crystal, space group, theory, mean distance from the Zr site to its 4 nearest neighbours [Å]
ZrSiO4, C2, DFT-PBE, 1.963
ZrSiN2O, P21, DFT-PBE, 2.049
ZrSi2O6, C2, DFT-PBEsol, 1.949
Zr3GeSi2N8, Pm, DFT-PBEsol, 2.051
Zr3Si3N8, Pm, DFT-PBEsol, 2.047
ZrSi2N4, Pm, DFT-PBEsol, 2.030
ZrGe2SiO8, C2, DFT-PBEsol, 1.957